DFT results

Formula, Space group, Case, Theory, Theoretical E_gap [eV]
Hg3ZnSe4, I-42m, "(100) surface, 15.0 Å film", HSE06 hybrid DFT, 1.07